## a-SiO2 of ordinary density, built by bond switching, containing one interstitial Ca atom, +2 charge state, average over supercells
r²SCAN results
remark: the glass is a bond-switching model
Bader charge of Ca (at the transition state of migration): 1.77 e
net spin moment (at the transition state of migration): 0 μB
distance from Ca to its nearest atom (at the transition state of migration): 2.39 Å
strain energy of the glass (at the transition state of migration): 1.41 eV

## CaF2 (Fm-3m), O on F's site next to interstitial H, charge 0, atom: Ca with 7 F at 2.32 to 2.43 Å, 1 H at 2.33 Å and 1 O at 2.40 Å, 2.3 Å from the defect
r²SCAN results
Bader charge of Ca (ground state): 1.67 e
change in the Bader charge of Ca (from the perfect crystal): -0.02 e

## an extra Ca atom in amorphous SiBCN with 8% H, charge 0, mean over cells' lowest sites
r²SCAN results
remark: the glass is a bond-switching model; the guest binds to a flaw of the glass in some cells
Bader charge of Ca: 1.57 e
net spin moment: 0 μB

## single Ca atom on free-standing ML 1H-WS2 with a pair of nearest-neighbour vacant S columns, adatom at its binding site
r2SCAN+rVV10 results
Bader charge of Ca: 1.47 e
Hirshfeld moment of Ca: 0.00 μB
net spin moment: 0 μB
shortest Ca-S distance: 2.82 Å
shortest Ca-W distance: 3.08 Å

## InP (indium phosphide) (F-43m), Ca replacing In at the coherent twin interface with (111) twin plane, rotational twin, charge state -1
r2SCAN (VASP) results
Bader charge of Ca (on the site nearest the fault plane): 1.4 e
shortest Ca-P distance (on the site nearest the fault plane): 2.733 Å
displacement of Ca off its site (on the site nearest the fault plane): 0.03 Å
Bader charge of Ca (far from the fault): 1.4 e
shortest Ca-P distance (far from the fault): 2.731 Å
displacement of Ca off its site (far from the fault): 0.02 Å

## GaP (gallium phosphide) (F-43m), Ca substituting for Ga at an intrinsic stacking fault (ISF) on (111), net charge -1 e
r2SCAN (VASP) results
Bader charge of Ca (on the site nearest the fault plane): 1.4 e
shortest Ca-P distance (on the site nearest the fault plane): 2.667 Å
displacement of Ca off its site (on the site nearest the fault plane): 0.10 Å
Bader charge of Ca (far from the fault): 1.4 e
shortest Ca-P distance (far from the fault): 2.657 Å
displacement of Ca off its site (far from the fault): 0.04 Å

## one Ca interstitial in carbon-doped oxide (SiCOH) with a methyl-to-Si ratio of 1/3, charge +1 e, most stable site in each amorphous cell, cell-averaged
r²SCAN results
remark: the glass is a bond-switching model
Bader charge of Ca: 1.50 e
net spin moment: 1 μB